Simulation summary

compound; symmetry; theory; result
Ca2NiS; Cmcm; r2SCAN meta-GGA; "signed spin polarisation of the current (majority +, minority −) 0.00 %; smallest unscreened plasma frequency for any polarisation direction 0.35 eV; maximum directional plasma frequency ωp,max 2.82 eV; product of bulk resistivity and electron mean free path 48.1 10⁻¹⁶ Ω m²; ρλ along the best axis 23.1 10⁻¹⁶ Ω m²; RMS Fermi velocity vF,rms 4.14 10⁵ m/s"
In3 Se4; R-3m; r2SCAN+rVV10; "signed spin polarisation of the current (majority +, minority −) 0.00 %; RMS Fermi velocity vF,rms 8.81 10⁵ m/s; smallest unscreened plasma frequency for any polarisation direction 1.21 eV; product of bulk resistivity and electron mean free path 38.4 10⁻¹⁶ Ω m²; ρλ along the best axis 26.8 10⁻¹⁶ Ω m²; ρ × λ (worst-case axis) 276.9 10⁻¹⁶ Ω m²"
Ge1 H1 Rh1 Sr1; P4/mmm; r2SCAN meta-GGA; "signed spin polarisation of the current (majority +, minority −) 0.00 %; smallest unscreened plasma frequency for any polarisation direction 0.51 eV; maximum directional plasma frequency ωp,max 2.95 eV; product of bulk resistivity and electron mean free path 41.1 10⁻¹⁶ Ω m²; ρλ along the best axis 28.0 10⁻¹⁶ Ω m²; ρ × λ (worst-case axis) 631.6 10⁻¹⁶ Ω m²"
Bi1 O6 Sn2; P42/mnm; r2SCAN+rVV10; "signed spin polarisation of the current (majority +, minority −) 0.00 %; RMS Fermi velocity vF,rms 3.26 10⁵ m/s; smallest unscreened plasma frequency for any polarisation direction 1.11 eV; product of bulk resistivity and electron mean free path 34.7 10⁻¹⁶ Ω m²; ρλ along the best axis 25.3 10⁻¹⁶ Ω m²; ρ × λ (worst-case axis) 134.6 10⁻¹⁶ Ω m²"
Ge2Te3; R-3m; r2SCAN+rVV10; "signed spin polarisation of the current (majority +, minority −) 0.00 %; RMS Fermi velocity vF,rms 6.23 10⁵ m/s; smallest unscreened plasma frequency for any polarisation direction 3.49 eV; product of bulk resistivity and electron mean free path 17.7 10⁻¹⁶ Ω m²; ρλ along the best axis 16.0 10⁻¹⁶ Ω m²; ρ × λ (worst-case axis) 22.5 10⁻¹⁶ Ω m²"
In1 Sn1; P4/mmm; r2SCAN+rVV10; "signed spin polarisation of the current (majority +, minority −) 0.00 %; RMS Fermi velocity vF,rms 15.29 10⁵ m/s; smallest unscreened plasma frequency for any polarisation direction 9.64 eV; product of bulk resistivity and electron mean free path 7.2 10⁻¹⁶ Ω m²; ρλ along the best axis 6.7 10⁻¹⁶ Ω m²; ρ × λ (worst-case axis) 8.2 10⁻¹⁶ Ω m²"
S14 Tm11; C2/m; r2SCAN meta-GGA; "signed spin polarisation of the current (majority +, minority −) 0.00 %; smallest unscreened plasma frequency for any polarisation direction 0.85 eV; maximum directional plasma frequency ωp,max 3.76 eV; product of bulk resistivity and electron mean free path 33.4 10⁻¹⁶ Ω m²; ρλ along the best axis 19.7 10⁻¹⁶ Ω m²; ρ × λ (worst-case axis) 221.4 10⁻¹⁶ Ω m²"
cubic perovskite BaNbO3; -; r2SCAN meta-GGA; "signed spin polarisation of the current (majority +, minority −) 0.00 %; smallest unscreened plasma frequency for any polarisation direction 4.69 eV; maximum directional plasma frequency ωp,max 4.69 eV; product of bulk resistivity and electron mean free path 15.2 10⁻¹⁶ Ω m²; ρλ along the best axis 15.2 10⁻¹⁶ Ω m²; ρ × λ (worst-case axis) 15.2 10⁻¹⁶ Ω m²"
Au2 Ba1 Bi2; I4/mmm; r2SCAN+rVV10; "signed spin polarisation of the current (majority +, minority −) 0.00 %; RMS Fermi velocity vF,rms 8.82 10⁵ m/s; smallest unscreened plasma frequency for any polarisation direction 2.00 eV; product of bulk resistivity and electron mean free path 15.7 10⁻¹⁶ Ω m²; ρλ along the best axis 11.4 10⁻¹⁶ Ω m²; ρ × λ (worst-case axis) 66.2 10⁻¹⁶ Ω m²"
Cu5Zn4Al; R-3m; r2SCAN meta-GGA; "signed spin polarisation of the current (majority +, minority −) 0.00 %; smallest unscreened plasma frequency for any polarisation direction 8.29 eV; maximum directional plasma frequency ωp,max 9.03 eV; product of bulk resistivity and electron mean free path 8.6 10⁻¹⁶ Ω m²; ρλ along the best axis 8.1 10⁻¹⁶ Ω m²; ρ × λ (worst-case axis) 10.0 10⁻¹⁶ Ω m²"
Pt5 Si3; Pbam; r2SCAN meta-GGA; "signed spin polarisation of the current (majority +, minority −) 0.00 %; smallest unscreened plasma frequency for any polarisation direction 3.19 eV; maximum directional plasma frequency ωp,max 4.10 eV; product of bulk resistivity and electron mean free path 21.2 10⁻¹⁶ Ω m²; ρλ along the best axis 17.8 10⁻¹⁶ Ω m²; ρ × λ (worst-case axis) 27.3 10⁻¹⁶ Ω m²"
Sb1 Sc3 Te2; Immm; r2SCAN+rVV10; "signed spin polarisation of the current (majority +, minority −) 0.00 %; RMS Fermi velocity vF,rms 5.22 10⁵ m/s; smallest unscreened plasma frequency for any polarisation direction 3.71 eV; product of bulk resistivity and electron mean free path 15.4 10⁻¹⁶ Ω m²; ρλ along the best axis 13.5 10⁻¹⁶ Ω m²; ρ × λ (worst-case axis) 18.2 10⁻¹⁶ Ω m²"
ordered Mg0.5Cd0.5In; I4/mmm; r2SCAN+rVV10; "signed spin polarisation of the current (majority +, minority −) 0.00 %; RMS Fermi velocity vF,rms 14.05 10⁵ m/s; smallest unscreened plasma frequency for any polarisation direction 8.43 eV; product of bulk resistivity and electron mean free path 8.4 10⁻¹⁶ Ω m²; ρλ along the best axis 7.8 10⁻¹⁶ Ω m²; ρ × λ (worst-case axis) 10.0 10⁻¹⁶ Ω m²"
Mg1 O6 Sn1 Sr2; Fm-3m; r2SCAN meta-GGA; "signed spin polarisation of the current (majority +, minority −) -100 %; smallest unscreened plasma frequency for any polarisation direction 2.28 eV; maximum directional plasma frequency ωp,max 2.28 eV; product of bulk resistivity and electron mean free path 27.0 10⁻¹⁶ Ω m²; ρλ along the best axis 27.0 10⁻¹⁶ Ω m²; ρ × λ (worst-case axis) 27.0 10⁻¹⁶ Ω m²"
Ca1 S3 Y2; P63/mmc; r2SCAN meta-GGA; "signed spin polarisation of the current (majority +, minority −) 0.00 %; smallest unscreened plasma frequency for any polarisation direction 3.56 eV; maximum directional plasma frequency ωp,max 3.77 eV; product of bulk resistivity and electron mean free path 24.8 10⁻¹⁶ Ω m²; ρλ along the best axis 22.2 10⁻¹⁶ Ω m²; ρ × λ (worst-case axis) 26.3 10⁻¹⁶ Ω m²"
K1 S2 Sn1; P63/mmc; r2SCAN meta-GGA; "signed spin polarisation of the current (majority +, minority −) 0.00 %; smallest unscreened plasma frequency for any polarisation direction 1.20 eV; maximum directional plasma frequency ωp,max 3.37 eV; product of bulk resistivity and electron mean free path 21.3 10⁻¹⁶ Ω m²; ρλ along the best axis 15.2 10⁻¹⁶ Ω m²; ρ × λ (worst-case axis) 111.9 10⁻¹⁶ Ω m²"
LiHfS2; P63/mmc; r2SCAN meta-GGA; "signed spin polarisation of the current (majority +, minority −) 0.00 %; smallest unscreened plasma frequency for any polarisation direction 1.28 eV; maximum directional plasma frequency ωp,max 3.47 eV; product of bulk resistivity and electron mean free path 18.6 10⁻¹⁶ Ω m²; ρλ along the best axis 13.4 10⁻¹⁶ Ω m²; ρ × λ (worst-case axis) 83.9 10⁻¹⁶ Ω m²"
P1 Pb1; I4mm; r2SCAN meta-GGA; "signed spin polarisation of the current (majority +, minority −) 0.00 %; smallest unscreened plasma frequency for any polarisation direction 2.27 eV; maximum directional plasma frequency ωp,max 8.20 eV; product of bulk resistivity and electron mean free path 13.5 10⁻¹⁶ Ω m²; ρλ along the best axis 9.4 10⁻¹⁶ Ω m²; ρ × λ (worst-case axis) 101.5 10⁻¹⁶ Ω m²"
CsCl-type ZrCu; -; r2SCAN meta-GGA; "signed spin polarisation of the current (majority +, minority −) -41 %; smallest unscreened plasma frequency for any polarisation direction 4.60 eV; maximum directional plasma frequency ωp,max 4.60 eV; product of bulk resistivity and electron mean free path 12.8 10⁻¹⁶ Ω m²; ρλ along the best axis 12.8 10⁻¹⁶ Ω m²; ρ × λ (worst-case axis) 12.8 10⁻¹⁶ Ω m²"
S6 Ta2 Ti1; P-31m; r2SCAN+rVV10; "signed spin polarisation of the current (majority +, minority −) 0.00 %; RMS Fermi velocity vF,rms 5.14 10⁵ m/s; smallest unscreened plasma frequency for any polarisation direction 1.35 eV; product of bulk resistivity and electron mean free path 17.2 10⁻¹⁶ Ω m²; ρλ along the best axis 12.0 10⁻¹⁶ Ω m²; ρ × λ (worst-case axis) 131.4 10⁻¹⁶ Ω m²"
vanadium aluminium carbide MAX phase; -; r2SCAN meta-GGA; "signed spin polarisation of the current (majority +, minority −) 0.00 %; smallest unscreened plasma frequency for any polarisation direction 2.18 eV; maximum directional plasma frequency ωp,max 4.74 eV; product of bulk resistivity and electron mean free path 11.7 10⁻¹⁶ Ω m²; ρλ along the best axis 8.8 10⁻¹⁶ Ω m²; ρ × λ (worst-case axis) 33.0 10⁻¹⁶ Ω m²"
V2CAs MAX phase; -; r2SCAN meta-GGA; "signed spin polarisation of the current (majority +, minority −) 0.00 %; smallest unscreened plasma frequency for any polarisation direction 3.72 eV; maximum directional plasma frequency ωp,max 4.63 eV; product of bulk resistivity and electron mean free path 11.6 10⁻¹⁶ Ω m²; ρλ along the best axis 9.2 10⁻¹⁶ Ω m²; ρ × λ (worst-case axis) 13.5 10⁻¹⁶ Ω m²"
tantalum(IV) oxide; C2/m; r2SCAN+rVV10; "signed spin polarisation of the current (majority +, minority −) 0.00 %; RMS Fermi velocity vF,rms 4.35 10⁵ m/s; smallest unscreened plasma frequency for any polarisation direction 1.41 eV; product of bulk resistivity and electron mean free path 40.0 10⁻¹⁶ Ω m²; ρλ along the best axis 23.5 10⁻¹⁶ Ω m²; ρ × λ (worst-case axis) 82.6 10⁻¹⁶ Ω m²"
Ho2 Sr1 Te3; P-3m1; r2SCAN meta-GGA; "signed spin polarisation of the current (majority +, minority −) 0.00 %; smallest unscreened plasma frequency for any polarisation direction 1.35 eV; maximum directional plasma frequency ωp,max 3.49 eV; product of bulk resistivity and electron mean free path 32.8 10⁻¹⁶ Ω m²; ρλ along the best axis 23.8 10⁻¹⁶ Ω m²; ρ × λ (worst-case axis) 136.4 10⁻¹⁶ Ω m²"